Calculations on Al₄Ho₅ (space group P6₃/mcm) with r2SCAN yield a ratio of the second-greatest to the greatest of the three principal plasma energies of 0.70, a share of sunlight that a flat surface absorbs of 39 %, a transmittance of daylight through a film 10 nm thick of 35 %, a plasmonic quality −ε1/ε2 at 633 nm of 0.55, a reflectance at 633 nm of 64 % and a contrast of the reflectance between polarisations at 633 nm of 3 points.

With r2SCAN, we obtain for Ti4TaN4 (space group I4/m) a ratio of the second-greatest to the greatest of the three principal plasma energies of 1, a share of sunlight that a flat surface absorbs of 37 %, a transmittance of daylight through a film 200 nm thick of 0.00 %, a plasmonic quality −ε1/ε2 at 555 nm of 0.52, a reflectance at 555 nm of 66 % and a contrast of the reflectance between polarisations at 555 nm of 0 points.

Calculations on Bi₂Pb₄Te (space group R3̄m) with r2SCAN (remark: only rough, in a semimetal) yield a ratio of the second-greatest to the greatest of the three principal plasma energies of 1.

Calculations on BiLaLiSn (space group P4/nmm) with r2SCAN+rVV10 yield a ratio of the second-greatest to the greatest of the three principal plasma energies of 1, a share of sunlight that a flat surface absorbs of 52 %, a transmittance of daylight through a film 10 nm thick of 37 %, a plasmonic quality −ε1/ε2 at 1550 nm of 0.62, a reflectance at 1550 nm of 63 % and a contrast of the reflectance between polarisations at 1550 nm of 40 points.

Calculations on In₂MgRh (space group Fm3̄m) with r2SCAN yield a ratio of the second-greatest to the greatest of the three principal plasma energies of 1, a share of sunlight that a flat surface absorbs of 43 %, a transmittance of daylight through a film 10 nm thick of 31 %, a plasmonic quality −ε1/ε2 at 633 nm of 0.01, a reflectance at 633 nm of 48 % and a contrast of the reflectance between polarisations at 633 nm of 0 points.

With r2SCAN, we obtain for Co2Ga3 (space group P-3m1) a ratio of the second-greatest to the greatest of the three principal plasma energies of 1, a share of sunlight that a flat surface absorbs of 47 %, a transmittance of daylight through a film 10 nm thick of 39 %, a plasmonic quality −ε1/ε2 at 555 nm of 0.00, a reflectance at 555 nm of 38 % and a contrast of the reflectance between polarisations at 555 nm of 3 points.

Calculations on CaNd3Sc4Te8 (space group R-3m) with r2SCAN yield a ratio of the second-greatest to the greatest of the three principal plasma energies of 0.93, a share of sunlight that a flat surface absorbs of 52 %, a transmittance of daylight through a film 10 nm thick of 82 %, a plasmonic quality −ε1/ε2 at 633 nm of 0.02, a reflectance at 633 nm of 23 % and a contrast of the reflectance between polarisations at 633 nm of 9 points.

Calculations on WAlC2 (space group P63/mmc) with r2SCAN yield a ratio of the second-greatest to the greatest of the three principal plasma energies of 0.93, a share of sunlight that a flat surface absorbs of 58 %, a transmittance of daylight through a film 10 nm thick of 61 %, a plasmonic quality −ε1/ε2 at 633 nm of 0.00, a reflectance at 633 nm of 25 % and a contrast of the reflectance between polarisations at 633 nm of 2 points.

Calculations on Hg₂Mg (space group P6₂22) with r2SCAN yield a ratio of the second-greatest to the greatest of the three principal plasma energies of 1, a share of sunlight that a flat surface absorbs of 22 %, a transmittance of daylight through a film 10 nm thick of 14 %, a plasmonic quality −ε1/ε2 at 300 nm of 2.18, a reflectance at 300 nm of 76 % and a contrast of the reflectance between polarisations at 300 nm of 15 points.

With r2SCAN, we obtain for KTe₂ (space group Pmma) (wavelength: 633, thickness: 10) (remark: only rough, in a semimetal) a ratio of the second-greatest to the greatest of the three principal plasma energies of 0.90.

With r2SCAN, we obtain for Ir3Te8 (space group P2/m) a ratio of the second-greatest to the greatest of the three principal plasma energies of 0.93, a share of sunlight that a flat surface absorbs of 53 %, a plasmonic quality −ε1/ε2 at 1550 nm of 0.05, a reflectance at 1550 nm of 57 % and a contrast of the reflectance between polarisations at 1550 nm of 10 points.

With r2SCAN+rVV10, we obtain for BiLi₅Sn₂ (space group P4/mmm) a ratio of the second-greatest to the greatest of the three principal plasma energies of 1, a share of sunlight that a flat surface absorbs of 36 %, a transmittance of daylight through a film 10 nm thick of 35 %, a plasmonic quality −ε1/ε2 at 1550 nm of 1.48, a reflectance at 1550 nm of 79 % and a contrast of the reflectance between polarisations at 1550 nm of 23 points.

Calculations on MgPd₅S (space group P4/mmm) with r2SCAN yield a ratio of the second-greatest to the greatest of the three principal plasma energies of 0.84, a share of sunlight that a flat surface absorbs of 38 %, a transmittance of daylight through a film 10 nm thick of 26 %, a plasmonic quality −ε1/ε2 at 633 nm of 0.51, a reflectance at 633 nm of 65 % and a contrast of the reflectance between polarisations at 633 nm of 6 points.

With r2SCAN, we obtain for N₄Ta₂Ti₃ (space group P3̄m1) a ratio of the second-greatest to the greatest of the three principal plasma energies of 1, a share of sunlight that a flat surface absorbs of 33 %, a transmittance of daylight through a film 10 nm thick of 43 %, a plasmonic quality −ε1/ε2 at 633 nm of 0.67, a reflectance at 633 nm of 59 % and a contrast of the reflectance between polarisations at 633 nm of 19 points.

With r2SCAN, we obtain for rutile-type iridium oxide a ratio of the second-greatest to the greatest of the three principal plasma energies of 1, a share of sunlight that a flat surface absorbs of 60 % and a transmittance of daylight through a film 20 nm thick of 64 %.

With r2SCAN, we obtain for Na4PdAu3 (space group Im-3m) a ratio of the second-greatest to the greatest of the three principal plasma energies of 1, a share of sunlight that a flat surface absorbs of 38 % and a redness a* less yellowness b* of -9.0.

Calculations on Pt₃S₂ (space group Cmmm) with r2SCAN+rVV10 yield a ratio of the second-greatest to the greatest of the three principal plasma energies of 0.52, a share of sunlight that a flat surface absorbs of 43 %, a transmittance of daylight through a film 10 nm thick of 25 %, a plasmonic quality −ε1/ε2 at 633 nm of 0.12, a reflectance at 633 nm of 57 % and a contrast of the reflectance between polarisations at 633 nm of 27 points.

With r2SCAN, we obtain for BaLi₂Nd₂Sc₂Te₆ (space group R3̄m) a ratio of the second-greatest to the greatest of the three principal plasma energies of 1, a share of sunlight that a flat surface absorbs of 60 %, a transmittance of daylight through a film 10 nm thick of 84 %, a plasmonic quality −ε1/ε2 at 633 nm of 0.09, a reflectance at 633 nm of 24 % and a contrast of the reflectance between polarisations at 633 nm of 43 points.

With r2SCAN, we obtain for GaIn₆ (space group Pbcm) a ratio of the second-greatest to the greatest of the three principal plasma energies of 0.96, a share of sunlight that a flat surface absorbs of 12 %, a transmittance of daylight through a film 10 nm thick of 14 %, a plasmonic quality −ε1/ε2 at 633 nm of 2.12, a reflectance at 633 nm of 88 % and a contrast of the reflectance between polarisations at 633 nm of 5 points.

Calculations on NaS₂Th (space group R3̄m) with r2SCAN+rVV10 yield a ratio of the second-greatest to the greatest of the three principal plasma energies of 1, a share of sunlight that a flat surface absorbs of 73 %, a transmittance of daylight through a film 10 nm thick of 84 %, a plasmonic quality −ε1/ε2 at 633 nm of 0.00, a reflectance at 633 nm of 12 % and a contrast of the reflectance between polarisations at 633 nm of 11 points.

With r2SCAN, we obtain for N₃ScTi₂ (space group P3̄m1) a ratio of the second-greatest to the greatest of the three principal plasma energies of 1, a share of sunlight that a flat surface absorbs of 37 %, a transmittance of daylight through a film 10 nm thick of 74 %, a plasmonic quality −ε1/ε2 at 633 nm of 1.71, a reflectance at 633 nm of 71 % and a contrast of the reflectance between polarisations at 633 nm of 2 points.

With r2SCAN, we obtain for GaZn (space group I4₁md) a ratio of the second-greatest to the greatest of the three principal plasma energies of 1, a share of sunlight that a flat surface absorbs of 19 %, a transmittance of daylight through a film 10 nm thick of 8 %, a plasmonic quality −ε1/ε2 at 633 nm of 0.77, a reflectance at 633 nm of 78 % and a contrast of the reflectance between polarisations at 633 nm of 15 points.

With r2SCAN, we obtain for La₂OTe₄ (space group Amm2) a ratio of the second-greatest to the greatest of the three principal plasma energies of 0.99, a share of sunlight that a flat surface absorbs of 42 %, a transmittance of daylight through a film 10 nm thick of 77 %, a plasmonic quality −ε1/ε2 at 633 nm of 0.95, a reflectance at 633 nm of 64 % and a contrast of the reflectance between polarisations at 633 nm of 57 points.

With r2SCAN+rVV10, we obtain for Ag₃O (space group P3̄1m) a ratio of the second-greatest to the greatest of the three principal plasma energies of 0.77, a share of sunlight that a flat surface absorbs of 60 %, a transmittance of daylight through a film 10 nm thick of 34 %, a plasmonic quality −ε1/ε2 at 633 nm of 0.00, a reflectance at 633 nm of 39 % and a contrast of the reflectance between polarisations at 633 nm of 4 points.